First-principles data

monoclinic Ta₂W₃Mo₂ in C2/m, #12, neutral N interstitial defect, 28-atom cell, from the pure elements by r2SCAN+D3(BJ)-ATM+SOC (remark: doubtful: it includes the strain energy of another functional's geometry) -> formation enthalpy -0.6 eV
tetragonal ZrMoO₄ in I4₁/amd, #141, (110) surface plane, 5.3 Å film by PBEsol -> maximum spin magnetic moment on a single atom 1.344 Bohr magnetons
rhombohedral RhPt₄ in R-3m, #166, (10-11) surface plane, 9.5 Å film by AM05 (remark: doubtful: it includes the strain energy of another functional's geometry) -> surface energy per unit area 2.4 J m-2
cubic Y₄PoTe₃ in Pm-3m, #221 by r2SCAN+SOC -> V/N 30 Å³/atom
monoclinic Cd₅HgSe₄Te₂ in Cm, #8, neutral Se-site vacancy (site 1 of 4), 36-atom cell by HSE06 -> calculated widest DOS gap near the Fermi level E_F 1.423 eV, calculated energy separation between the highest filled and lowest empty states 1.423 eV
TiSi2 in P3212, Ga substituting for Ti, 1 in 9 by rMS-RPBEl (remark: doubtful: it includes the strain energy of another functional's geometry) -> substitutional energy 3.3 eV
rhombohedral CdAt₂ in R-3m, #166, neutral At-on-Cd antisite (site 1 of 2), 24-atom cell by rVV10 (remark: doubtful: the moment doesn't fit the electron count, so bands are partly filled on this k-mesh) -> cell spin magnetic moment 0.544 Bohr magnetons, maximum spin magnetic moment on a single atom 0.183 Bohr magnetons
PtTe2 in P-3m1, Pb substituting for Pt, 1 in 9 by HSE06 (remark: doubtful) -> substitutional energy 2.2 eV
tetragonal YMnSiN in P4/nmm, #129 by LDA -> density of states within about 0.2 eV of the Fermi energy 0.457 states/eV per atom, electron spin polarization in an energy window around E_F 38.91 %, maximum spin magnetic moment on a single atom 1.591 Bohr magnetons
trigonal ScPdGe in P31m, #157, Pb-for-Ge substitution (next to 6 Pd and 3 Sc), 1 in 9 by OFR2 -> density of states within about 0.4 eV of the Fermi energy 0.530 states/eV per atom
monoclinic pentavanadium octasulfide (V₅S₈) in C2/m, #12, Mo-for-vanadium substitution (site 2 of 3), 1 in 10 by PBEsol -> substitutional energy 0.5 eV
NpSeO₅, 2D sheet by PBEsol -> cell length a 4.235 Å, unit-cell edge length b 9.563 Å, z_max − z_min of the atomic positions 3.241 Å
monoclinic HfCo₄Zn₈ in C2/m, #12, neutral H interstitial defect, 26-atom cell, from the pure elements by BEEF-vdW (remark: doubtful: it includes the strain energy of another functional's geometry) -> formation enthalpy 0.2 eV
orthorhombic MgZn₂Te₃ in Cmc2₁, #36, neutral Te-site vacancy (site 3 of 3), 24-atom cell by HSE06 -> calculated widest DOS gap near the Fermi level E_F 1.773 eV, calculated energy separation between the highest filled and lowest empty states 1.773 eV
rhombohedral Ba₂LaTaO₆ in R-3, #148, Mg-for-Ta substitution, 1 in 4 by r2SCAN -> substitutional energy 9.7 eV
manganese disulfide (MnS₂), 2D sheet by PBEsol -> work function Φ 5.7 eV
Ga2AlBP4 in P3m1, Si substituting for P (next to 1 Al and 3 Ga), 1 in 16 by r2SCAN -> cell length a 3.684 Å, c lattice constant 12.43 Å, average distance from the dopant site to its 4 nearest neighbors 2.352 Å, relative change in volume per atom 0.303 %
monoclinic GeSi₂N₄ in P2₁/m, #11 by PBEsol+D3 -> E_form -1.0 eV atom⁻¹
orthorhombic perovskite calcium zirconate by DD-r2SCANH -> calculated band gap 6.4 eV
monoclinic HfTiVSe₆ in Cm, #8, 2D sheet, 1 layer by rVV10 -> density of states within about 0.2 eV of the Fermi energy 0.492 states/eV per atom, electron spin polarization in an energy window around E_F 78.77 %, maximum spin magnetic moment on a single atom 1.188 Bohr magnetons
orthorhombic Ni₃Fe₂Cu₃ in Cmmm, #65 by EAM (force field) -> V/N 12 Å³/atom
Na2MnSnSe4 in I-4, neutral Na vacancy (site 2 of 2), 32-atom cell by r2SCAN -> average outward displacement of the defect's nearest neighbors -0.114 Å, maximum host-atom displacement Δr_max 0.231 Å
rhombohedral RbGdSe₂ in R-3m, #166 by MS-PBEl -> maximum spin magnetic moment on a single atom 6.835 Bohr magnetons
monoclinic PbGe₂Br₆ in C2/m, #12, 2D sheet, 3 layers by HSE06 -> calculated band gap 3.1 eV
rhombohedral Pd₂NiAu in R-3m, #166, (11-20) surface plane, 4.1 Å film by r2SCAN+rVV10 -> work function Φ 4.8 eV
FeCo₄, (0001) slab, about 8 Å thick ({111} on the underlying cubic axes), with Ni for the outermost Co by rev-vdW-DF2+SOC -> density of states within about 0.2 eV of the Fermi energy 1.187 states/eV per atom, maximum spin magnetic moment on a single atom 2.469 Bohr magnetons, maximum magnitude of the site-projected orbital moment 0.079 Bohr magnetons
triclinic GaB₄AsP₃Sb in P1, #1 by PET-OMAD-S (machine-learned potential) -> longitudinal acoustic velocity (polycrystalline average) 7.337 km s⁻¹, isotropic aggregate V_S 4.448 km s⁻¹, Debye temperature Θ_D from the average sound velocity 600.2 K
hexagonal Ga2S3 in P61, Al substituting for Ga (site 2 of 2), 1 in 12 by HSE06 -> calculated widest DOS gap near the Fermi level E_F 2.970 eV, calculated energy separation between the highest filled and lowest empty states 2.970 eV [measured: undoped Ga2S3 (α): optical gap = 3.42 eV (77 K)]
monoclinic Pd₇Al₃ in C2/m, #12 by MACE-MPA-0 (machine-learned potential) -> lowest optical-branch frequency at the BZ center (negative for an imaginary mode) 77.55 1/cm
La8GeSe7 in I4/mmm, neutral H interstitial, 32-atom cell, from the pure elements by SevenNet-l3i5 (machine-learned potential) -> formation enthalpy -0.3 eV
tetragonal Al₂S₂Se in I4₁md, #109, neutral Al-site vacancy, 40-atom cell, from the pure elements by LDA (remark: doubtful: it includes the strain energy of another functional's geometry) -> formation enthalpy 4.5 eV
hexagonal NbIrCo in P6₃/mmc, #194 by SevenNet-0 (machine-learned potential) -> E_form -0.3 eV atom⁻¹